Computed values

Crystal & System & Theory & Average Bader charge of 2 O atoms 1.9 Å from the defect center [e] & Atoms-in-molecules (AIM) charge of one silicon atom 2.0 Å from the defect's center [e] & Atoms-in-molecules (AIM) charge of one oxygen atom 2.1 Å from the defect's center [e] & Atoms-in-molecules (AIM) charge of one oxygen atom 2.7 Å from the defect's center [e] & Atoms-in-molecules (AIM) charge of one oxygen atom 3.0 Å from the defect's center [e] & Atoms-in-molecules (AIM) charge of one silicon atom 3.1 Å from the defect's center [e] \\
\hline
low quartz (silica) & complex formed by carbon incorporated on the oxygen sublattice and carbon incorporated on the silicon sublattice, charge state 0 & DFT-r2SCAN & -1.40 & 3.13 & -1.42 & -1.62 & -1.62 & 3.22 \\